DFT (r2SCAN) predicts that hexagonal La2O3 (space group P-3m1) has a shear modulus of 43 GPa and a Young's modulus of 115 GPa.

DFT (r2SCAN) predicts that monoclinic YMg3Rh (space group P21/m) has a shear modulus of 21 GPa and a Young's modulus of 56 GPa.

DFT (r2SCAN) gives orthorhombic DyFe2Co2B (space group Cmm2) a shear modulus of 71 GPa and a Young's modulus of 185 GPa.

r2SCAN+rVV10 predicts that monoclinic Mg(ClO4)2 (space group P21/c) has a shear modulus of 24 GPa and a Young's modulus of 60 GPa.

DFT (r2SCAN) predicts that tetragonal ordered In0.75Al0.25P (space group I-42m) has a shear modulus of 38 GPa and a Young's modulus of 97 GPa.

r2SCAN+rVV10 predicts that orthorhombic LaRhIn2 (space group Cmcm) has a shear modulus of 30 GPa and a Young's modulus of 81 GPa.

DFT (r2SCAN) predicts that monoclinic Hf2IrGe (space group P21/m) has a shear modulus of 65 GPa and a Young's modulus of 171 GPa.

DFT (r2SCAN) predicts that rhombohedral V3W5 (space group R-3m) has a shear modulus of 100 GPa and a Young's modulus of 268 GPa.